Crystal & Symmetry & Case & Theory & Remark & Result \\
\hline
Cu$_7$Pt$_5$ & C2/m & (010)-oriented surface, 4.0 Å film & r2SCAN meta-GGA & - & average nearest-neighbor distance 2.535 Å; extent of the slab's atomic coordinates along the surface normal 2.632 Å; minimum nearest-neighbour distance 2.492 Å \\
HgCd$_2$O$_3$ & Imm2 & (010)-oriented surface, 10.8 Å film & r2SCAN meta-GGA & - & average nearest-neighbor distance 2.154 Å; extent of the slab's atomic coordinates along the surface normal 9.231 Å; minimum nearest-neighbour distance 2.083 Å \\
AlAu$_5$ & P$\bar{6}$2m & (10$\bar{1}$0)-oriented surface, 17.2 Å film & DFT (PBEsol) & - & average nearest-neighbor distance 2.760 Å; extent of the slab's atomic coordinates along the surface normal 15.60 Å; minimum nearest-neighbour distance 2.645 Å \\
DySI & Pmmn & atomically thin sheet, 2 layers & rVV10 & not the ground state; doubtful: the cells may be in different spin or electronic states, so their differences needn't come from the stated change & average nearest-neighbor distance 2.842 Å \\
U$_2$SbAsSe$_2$ & P2$_1$/m & (010)-oriented surface, 4.0 Å film & DFT (PBEsol) & - & average nearest-neighbor distance 2.745 Å; extent of the slab's atomic coordinates along the surface normal 3.754 Å; minimum nearest-neighbour distance 2.642 Å \\
Al$_3$AgTi$_2$ & P3m1 & (11$\bar{2}$0)-oriented surface, 7.3 Å film & r2SCAN meta-GGA & - & average nearest-neighbor distance 2.721 Å; extent of the slab's atomic coordinates along the surface normal 5.781 Å; minimum nearest-neighbour distance 2.660 Å \\
In2PAs & P-6m2 & (11-20) surface, 7.7 Å film & r2SCAN meta-GGA & - & average nearest-neighbor distance 2.700 Å; extent of the slab's atomic coordinates along the surface normal 7.206 Å; minimum nearest-neighbour distance 2.673 Å \\
In2AlAs3 & C2 & (100) surface, 12.6 Å film & HSE06 hybrid DFT & - & average nearest-neighbor distance 2.513 Å; extent of the slab's atomic coordinates along the surface normal 11.13 Å; minimum nearest-neighbour distance 2.429 Å \\
BiSn$_2$Ag & P2$_1$/m & (010)-oriented surface, 13.0 Å film & DFT (PBEsol) & - & average nearest-neighbor distance 2.902 Å; extent of the slab's atomic coordinates along the surface normal 11.43 Å; minimum nearest-neighbour distance 2.795 Å \\
Zn$_5$AuNi$_6$ & P2/m & (001)-oriented surface, 18.7 Å film & r2SCAN meta-GGA & - & average nearest-neighbor distance 2.472 Å; extent of the slab's atomic coordinates along the surface normal 16.93 Å; minimum nearest-neighbour distance 2.436 Å \\
Ni$_2$Co$_2$Fe & R3m & (11$\bar{2}$0)-oriented surface, 7.4 Å film & r2SCAN meta-GGA & - & average nearest-neighbor distance 2.350 Å; extent of the slab's atomic coordinates along the surface normal 6.523 Å; minimum nearest-neighbour distance 2.302 Å \\
PdNb & - & (101)-oriented film, about 9 Å thick ({111} on the underlying cubic axes), with Mn for the outermost Nb & DFT (PBEsol) & - & average nearest-neighbor distance 2.687 Å; out-of-plane distance between the outermost atoms 6.726 Å; distance from a substituted site to the nearest host atom in the film 2.685 Å \\